Simulation summary

compound & method & remark & result \\
\hline
grain boundary diffusion of H along the Σ5 (310)[001] symmetric tilt grain boundary in fcc Ag & r²SCAN & this method missed its lab check & diffusion barrier of interstitial H along [001] 0.09 eV; diffusion barrier of interstitial H along [1$\bar{3}$0] 0.17 eV \\
H grain-boundary diffusion in the Σ = 11 (113)[1$\bar{1}$0] symmetric tilt GB of FCC Rh & r²SCAN & this method missed its lab check & diffusion barrier of interstitial H along [1$\bar{1}$0] 0.26 eV; diffusion barrier of interstitial H along [33$\bar{2}$] 0.41 eV \\